Simulation summary

crystal, symmetry, system, functional, result, observed
Ag1 La1 Sr1 Zn1, P4mm, -, r2SCAN, unscreened plasma energy of free electrons 3.36 eV; least unscreened plasma energy over polarisations 2.03 eV; lowest plasmon 10.78 eV; plasmonic quality −ε1/ε2 at 633 nm 0.69; sunlight absorbed by an opaque piece 38 %; daylight through a 10 nm film 39 %, -
Fe3RhO, Pm-3m, -, r2SCAN, nearest neighbours (Fe–O) 1.94 Å; nearest neighbours (Fe–Rh) 2.74 Å, -
B2 Ba1 Rh3, P6/mmm, -, r2SCAN, width of hyperbolic range 0.00 eV; mean interband ε2 from 800 to 2500 nm 21, -
Pd3SnTe, Pmc21, 119Sn Mössbauer spectrum, r2SCAN, isomer shift against CaSnO3 or SnO2 (Sn) 1.84 mm/s; quadrupole splitting (Sn) -1.23 mm/s; field gradient Vzz (Sn) 14.5 ×10²¹ V/m²; field gradient's asymmetry (Sn) 0.32, -
Ca3 La1 N1 P2, Immm, -, r2SCAN, bulk modulus 66 GPa, -
In2 La5 Pd1, Pbam, -, r2SCAN, plasma frequency 1.90 eV; rms Fermi velocity 2.16 ×10⁵ m/s; resistivity times mean free path 32.0 ×10⁻¹⁶ Ω m²; lowest plasma frequency 1.82 eV; highest plasma frequency 1.99 eV; resistivity times mean free path along best axis 30.7 ×10⁻¹⁶ Ω m², -
Cu2NiPS4, I-4, -, r2SCAN, mean spins with what they induce (Ni) 0.96 μB, -
Ga1 Pt2 Zn2, P-3m1, -, r2SCAN, resistivity times mean free path along worst axis 12.5 ×10⁻¹⁶ Ω m², -
NiAs-type MnSe, -, -, r2SCAN shifted to the HSE06 gap, refractive index at long wavelengths 2.91; electronic permittivity 8.45; refractive index at 589 nm 3.24; birefringence at long wavelengths 0.049; birefringence at 589 nm 0.039; onset of direct absorption at 1 per μm 2.69 eV, "MnSe (Fm-3m): refractive index = 2.83 (extrapolated to infinite wavelength); MnSe (α, Fm-3m): electronic permittivity = 8 (between 0.1 and 1.0 eV, infrared reflectivity dispersion analysis)"
Cs2 F5 O1 W1, I4mm, -, r2SCAN+U, nearest neighbours (W–O) 1.73 Å; nearest neighbours (W–F) 1.97 Å; nearest neighbours (Cs–F) 3.18 Å, -
Cu2 La1 O5 Sr1, P4/mmm, -, r2SCAN, mean spins with what they induce (Cu) 1.03 μB, -
As2O3, P21, -, r2SCAN + spin-orbit coupling, valence spin splitting 0.00 meV; conduction spin splitting 42 meV, -